Cr1 Te2 Tl1 (P-3m1) / r2SCAN+rVV10 / compression modulus: 44 GPa
BeTaN2 (P63mc) / r²SCAN / compression modulus: 262 GPa
Al1 C2 Mn1 (P63/mmc), non-spin-polarized / r²SCAN / compression modulus: 284 GPa
YbLuBeSi2 (Cmmm) / r²SCAN / compression modulus: 83 GPa
HfTaOs2 (Fm-3m) / GGA-PBE / compression modulus: 252 GPa
Ni1 P1 Pb1 Y2 (P63/mmc) / r²SCAN / compression modulus: 87 GPa
TaO(AsO4) (P4/n) / GGA-PBE / compression modulus: 63 GPa
ReO (Pm-3m) / GGA-PBE / compression modulus: 313 GPa